Simulation summary

- Mn2ZrTiO6 [R3]: DFT (PBEsol) total magnetic moment per atom 0.00 μ_B/atom
- Ba2NiMoSe6 [Fm-3m, No. 225], external pressure of 6 GPa: DFT (PBEsol) (remark: doubtful) total magnetic moment per atom 0.13 μ_B/atom
- La2NiAlO6 [R-3, No. 148]: DFT (PBE) total magnetic moment per atom 0.10 μ_B/atom
- HfVO4 [Pc, No. 7], biaxially strained by -1% in the (001) plane: DFT (PBEsol) total magnetic moment per atom 0.17 μ_B/atom